Q: What does HSE06 hybrid DFT give for a (10$\bar{1}$0)-oriented surface of Zr$_{6}$GeBi$_{2}$ (P$\bar{6}$2m) (6.6 Å thick film)?
A: The work function is 3.63 eV.

Task: estimate the DFT (PBEsol) result for a neutral missing Cu atom (v$_{Cu}$) in Ca$_{4}$IrCu (C2/c) (24 atoms per supercell).
Answer: D(E) averaged from about 0.4 eV below to about 0.4 eV above E$_{F}$ 0.582 states/eV per atom

Q: What does MS-B86bl give for the (010) surface of Sr2Ag2In (C2/c) (12.2 Å film)?
A: The theoretical VBM–CBM gap is 0.00 eV.

Task: estimate the r2SCAN+SOC result for NbNi$_{2}$Al (P4/mmm).
Answer: D(E) averaged from about 0.4 eV below to about 0.4 eV above E$_{F}$ 0.658 states/eV per atom

Task: estimate the r2SCAN meta-GGA result for a neutral missing N atom (v$_{N}$) (next to 5 Al and 1 Ti) in TiAl$_{3}$N$_{4}$ (I4/mmm) (40-atom host supercell, chemical potentials taken from the elemental phases).
Answer: energy of formation 4.65 eV

Q: What does DFT (PBEsol) give for a neutral missing Cu atom (v$_{Cu}$) (site 3 of 5) in ordered Cu$_{7}$In$_{0.5}$Ga$_{0.5}$ (P4/mmm) (32-atom host supercell, chemical potentials taken from the elemental phases)?
A: The energy of formation is 0.57 eV.

Q: What does DFT (PBEsol) give for a (001)-oriented surface of HgSe (mercuric selenide) (Pmmn) (12.8 Å thick film)?
A: The γ$_{surf}$ is 0.32 J m⁻².

Q: What does BLYP give for a neutral missing Zr atom (v$_{Zr}$) in tetragonal zirconium oxysulfide (P4/nmm) (24 atoms per supercell) (remark: doubtful: the moment doesn't fit the electron count, so bands are partly filled on this k-mesh)?
A: The theoretical maximum bandgap in the neighbourhood of the Fermi energy is 1.554 eV and the theoretical energy separation between the highest filled and lowest empty states is 0.000 eV.

Q: What does mTASK give for the (001) surface of Zr2Si (I4/mmm) (7.6 Å film)?
A: The D(E) averaged from about 0.2 eV below to about 0.2 eV above E$_{F}$ is 0.912 states/eV per atom.

Task: estimate the HSE06 hybrid DFT result for B substituting for N (next to 2 Nb and 4 Ti) in Ti3Nb2C2N3 (I4/mmm) (1 in 15).
Answer: D(E) averaged from about 0.4 eV below to about 0.4 eV above E$_{F}$ 0.305 states/eV per atom

Task: estimate the DFT (PBEsol) result for Y$_{2}$NiSi$_{2}$ (C2/m).
Answer: formation energy -0.90 eV/atom

Task: estimate the HSE06 hybrid DFT result for a (100)-oriented surface of PdAu$_{2}$In (I$\bar{4}$m2) (8.2 Å thick film).
Answer: D(E) averaged from about 0.2 eV below to about 0.2 eV above E$_{F}$ 0.324 states/eV per atom

Task: estimate the PET-OMAD-S (machine-learned potential) result for Hg substituting for Zn (next to 1 Pd and 9 Zn) in LaPdZn11 (P-1) (1 in 22).
Answer: energy of substitution 0.21 eV

Q: What does DFT (PBEsol) give for ZrTa$_{5}$Mo$_{6}$ (Immm)?
A: The lowest zone-centre optic mode frequency (negative when imaginary) is 111.5 cm-1.

Q: What does DSH give for Si incorporated on the N sublattice (Si$_{N}$) (site 3 of 4) in Sr$_{2}$NbN$_{3}$ (C2/c) (1 of 12 replaced)?
A: The theoretical maximum bandgap in the neighbourhood of the Fermi energy is 1.389 eV, the theoretical energy separation between the highest filled and lowest empty states is 1.389 eV, the net μ$_{spin}$ per cell is 1 μB and the max. atomic spin moment m$_{s}$ is 0.310 μB.

Task: estimate the DFT (PBEsol) result for FeCo3 (Pm-3m).
Answer: ρ 9.079 g/cm3, average nearest-neighbour interatomic distance 2.469 Å, average distance between Fe and its 12 nearest neighbours 2.469 Å and average distance between Co and its 12 nearest neighbours 2.469 Å

Q: What does WC give for PdNi (P3m1)?
A: The net magnetic moment μ is 0.51 Bohr magnetons per atom.

Task: estimate the sX-LDA result for a (11$\bar{2}$0)-oriented surface of TiSiC$_{2}$ (R3m) (6.3 Å thick film) (remark: doubtful: the cells may differ in a second way, such as a distortion that only some of them made, so their differences needn't come from the stated change).
Answer: theoretical E$_{g}$^dir 0.865 eV

Q: What does HSE06 hybrid DFT give for a neutral C vacancy (next to 2 Ta and 4 Ti) in Ti5Ta3C4 (R3m) (24-atom cell)?
A: The D(E) averaged from about 0.4 eV below to about 0.4 eV above E$_{F}$ is 0.466 states/eV per atom.

Q: What does HSE06+D3(BJ) give for HfPtS$_{4}$ (C2/m)?
A: The theoretical VBM–CBM gap is 1.74 eV.

Q: What does r2SCAN meta-GGA give for V substituting for S in Bi2SO6 (C2/c) (1 in 4)?
A: The cell parameter a is 13.97 Å, the b is 4.346 Å, the c-axis lattice parameter is 8.228 Å, the average bond length at the dopant site (4 nearest neighbors) is 1.704 Å and the volumetric strain based on volume per atom is 1.263 %.

Q: What does DFT (PBEsol) give for a neutral missing Pd atom (v$_{Pd}$) (next to 1 Au, 8 Pd and 3 Sb) in Pd$_{6}$AuSb$_{2}$ (C2/m) (36 atoms per supercell)?
A: The D(E) averaged from about 0.4 eV below to about 0.4 eV above E$_{F}$ is 0.479 states/eV per atom.

Task: estimate the r2SCAN+SOC result for Cs2Tl3Cl5 (C2/m) (remark: doubtful: it includes the strain energy of another functional's geometry).
Answer: formation energy -1.53 eV/atom

Task: estimate the r2SCAN meta-GGA result for Se incorporated on the Te sublattice (Se$_{Te}$) in Y$_{2}$BiTe (R$\bar{3}$m) (1 of 7 replaced).
Answer: cell parameter a 4.403 Å, c-axis lattice parameter 21.49 Å, average bond length at the dopant site (6 nearest neighbors) 2.976 Å and volumetric strain based on volume per atom -1.377 %